DFT results

## a-SiO₂ with an OH site density of 4.1 sites/nm², reaction Ru(tmm)(CO)3 → Ru(tmm)(CO)2* + CO (Ru(tmm)(CO)3 = tricarbonyl(trimethylenemethane)ruthenium) at a full inhibitor layer of trimethoxy(propyl)silane (bound by Si(nPr)(OMe)3 + H* → SiC5H13O2* + CH4O; 2.8 per nm²), less one molecule per cell,, supercell area of 1.45 nm²
rev-vdW-DF2//r2SCAN+rVV10 results
remark: not checked against measurements; one patch of a glass that a learned potential made; the slab has a lower form
reaction energy with the products still adsorbed, referenced to the separated reactants: 0.83 eV

## Nb(110) with 0.8 Br per nm² on its terrace, etch step *NbBr3 + *Br → NbBr4(g) (the Nb is an adatom, and takes Br from the terrace), 1.23 nm² cell
RPBE//r2SCAN+rVV10 results
remark: not checked against measurements
reaction energy excluding product desorption: 0.30 eV
ΔEr to the lowest-energy adsorbed product found: 0.27 eV

## 4H-SiC(0001) with 1 ML of H (one atop each surface Si), reaction Si-H* + RuCp2 → Si-Ru(C5H5)* + CpH (RuCp2 = bis(cyclopentadienyl)ruthenium), supercell area of 0.98 nm²
rev-vdW-DF2//r2SCAN+rVV10 results
remark: not checked against measurements; on the hexagonally stacked one of this polytype's two terraces; the gaseous product is hardly bound there
reaction energy with the products still adsorbed, referenced to the separated reactants: 2.19 eV

## Ta(CH₃)₃Cl₂(ads) → Ta(CH₂)(CH₃)₂Cl₂(ads) + H(ads) on ε-TaN(101̄1) (N termination)
RPBE//rev-vdW-DF2 results
remark: this method puts whole depositions too far uphill
ΔEr (each adsorbed species calculated separately): -0.98 eV